Simulation summary

Calculations on a neutral In-site vacancy (VIn) in gallium indium nitride (GaIn$_3$N$_4$) [P$\bar{4}$3m, no. 215] (32-atom simulation cell) with GGA-PBE yield a mean outward shift of the defect site's first shell of neighbours of 0.196 Å and a largest shift of a host atom of 0.201 Å.

Calculations on a neutral Mg-on-Hg antisite in Mg2HgSeTe2 [I-4m2] (under +2.4% of biaxial strain in the (001) plane (on the ordered crystal's own axes), 30-atom cell) with GGA-PBEsol yield a mean outward shift of the defect site's first shell of neighbours of -0.032 Å and a largest shift of a host atom of 0.032 Å.

With PBE+D3(BJ), we obtain for a neutral Se-on-S antisite in Pt5S2Se8 [P-3m1] (45-atom cell) a mean outward shift of the defect site's first shell of neighbours of 0.042 Å and a largest shift of a host atom of 0.054 Å.

Calculations on a neutral O-site vacancy (VO) (site 2 of 4) in mullite-type Bi$_2$Al$_4$O$_9$ (30-atom simulation cell) with GGA-PBE yield a mean outward shift of the defect site's first shell of neighbours of -0.049 Å and a largest shift of a host atom of 0.178 Å.

With GGA-PBE, we obtain for a neutral Te antisite on the Se site (TeSe) (3-fold site) in SnGe$_3$Se$_2$Te$_2$ [Pm, no. 6] (32-atom simulation cell) a mean outward shift of the defect site's first shell of neighbours of 0.125 Å and a largest shift of a host atom of 0.130 Å.

Calculations on a neutral Ag-site vacancy (VAg) in chalcopyrite AgInSe$_2$ (32-atom simulation cell) with r²SCAN yield a mean outward shift of the defect site's first shell of neighbours of -0.183 Å and a largest shift of a host atom of 0.197 Å.

Calculations on a neutral Sc-site vacancy (VSc) (site 4 of 5) in scandium indium aluminum nitride (Sc$_5$InAlN$_7$) [Cm, no. 8] (28-atom simulation cell) with GGA-PBEsol yield a mean outward shift of the defect site's first shell of neighbours of 0.126 Å and a largest shift of a host atom of 0.183 Å.

With r²SCAN, we obtain for a neutral N-site vacancy (VN) (site 3 of 4) in α-Ge$_3$N$_4$ (28-atom simulation cell) a mean outward shift of the defect site's first shell of neighbours of -0.097 Å and a largest shift of a host atom of 0.200 Å.

Calculations on a neutral W antisite on the Se site (WSe) (site 2 of 4) in WSSe [P3m1, no. 156] (36-atom simulation cell) with rev-vdW-DF2 yield a mean outward shift of the defect site's first shell of neighbours of -0.157 Å and a largest shift of a host atom of 0.158 Å.

With GGA-PBE, we obtain for a neutral O-site vacancy (VO) in rhombohedral BiFeO$_3$ (30-atom simulation cell) a mean outward shift of the defect site's first shell of neighbours of 0.027 Å and a largest shift of a host atom of 0.203 Å.

Calculations on a neutral V vacancy in Ta2VC3 [I4/mmm] (30-atom cell) with r²SCAN yield a mean outward shift of the defect site's first shell of neighbours of 0.053 Å and a largest shift of a host atom of 0.193 Å.

With GGA-PBEsol, we obtain for a neutral W vacancy in WTiSi2 [Pmm2] (32-atom cell) a mean outward shift of the defect site's first shell of neighbours of -0.041 Å and a largest shift of a host atom of 0.106 Å.

Calculations on a neutral Ga-site vacancy (VGa) (site 1 of 2) in γ-GaSe (28-atom simulation cell, +2% equibiaxial strain parallel to (0001)) with PBE+D3(BJ) yield a mean outward shift of the defect site's first shell of neighbours of 0.291 Å and a largest shift of a host atom of 1.492 Å.

Calculations on a neutral Ta-on-Nb antisite in Ti2TaNbC4 [R3m] (32-atom cell) with r²SCAN yield a mean outward shift of the defect site's first shell of neighbours of -0.010 Å and a largest shift of a host atom of 0.010 Å.

With GGA-PBEsol, we obtain for a neutral Si-site vacancy (VSi) in titanium platinum silicide (TiPtSi) [Pnma, no. 62] (24-atom simulation cell) a mean outward shift of the defect site's first shell of neighbours of -0.081 Å and a largest shift of a host atom of 0.162 Å.

Calculations on a neutral Mo antisite on the W site (MoW) (site 1 of 3) in tungsten molybdenum sulfide (W$_3$MoS$_8$) [Pmm2, no. 25] (24-atom simulation cell) with PBE+D3(BJ) yield a mean outward shift of the defect site's first shell of neighbours of -0.002 Å and a largest shift of a host atom of 0.005 Å.

Calculations on a neutral S-site vacancy (VS) (site 3 of 4) in niobium tungsten molybdenum sulfide (NbW$_2$MoS$_8$) [P$\bar{6}$m2, no. 187] (36-atom simulation cell) with PBE+D3(BJ) yield a mean outward shift of the defect site's first shell of neighbours of -0.023 Å and a largest shift of a host atom of 0.026 Å.

Calculations on a neutral Ag-on-Au antisite (next to 6 Ag and 6 Au) in Au3Ag3In2 [P2] (32-atom cell) with r²SCAN yield a mean outward shift of the defect site's first shell of neighbours of -0.003 Å and a largest shift of a host atom of 0.028 Å.

Calculations on a neutral Sc-site vacancy (VSc) (site 1 of 2) in scandium indium nitride (ScInN$_2$) [C2/m, no. 12] (24-atom simulation cell) with GGA-PBE yield a mean outward shift of the defect site's first shell of neighbours of 0.158 Å and a largest shift of a host atom of 0.187 Å.

With GGA-PBEsol, we obtain for a neutral Si antisite on the Ge site (SiGe) in zincblende SiGe (54-atom simulation cell) a mean outward shift of the defect site's first shell of neighbours of -0.036 Å and a largest shift of a host atom of 0.036 Å.

Calculations on a neutral Ir-site vacancy (VIr) in titanium iridium silicide (TiIrSi$_2$) [Pmc2$_1$, no. 26] (32-atom simulation cell) with r²SCAN yield a mean outward shift of the defect site's first shell of neighbours of -0.151 Å and a largest shift of a host atom of 1.031 Å.

With GGA-PBEsol, we obtain for a neutral O vacancy (next to 1 Si) in Zr2SiGeO8 [I-4] (24-atom cell) a mean outward shift of the defect site's first shell of neighbours of -0.191 Å and a largest shift of a host atom of 0.193 Å.

With r²SCAN+D3(BJ), we obtain for a neutral Zr antisite on the Ti site (ZrTi) in zirconium titanium sulfide (ZrTiS$_4$) [P$\bar{3}$m1, no. 164] (24-atom simulation cell) a mean outward shift of the defect site's first shell of neighbours of 0.093 Å and a largest shift of a host atom of 0.093 Å.

Calculations on a neutral Si-site vacancy (VSi) (next to 2 Si, 3 Ti and 4 Zr) in zirconium titanium silicide (ZrTiSi$_2$) [P2$_1$/m, no. 11] (32-atom simulation cell) with GGA-PBEsol yield a mean outward shift of the defect site's first shell of neighbours of -0.019 Å and a largest shift of a host atom of 0.106 Å.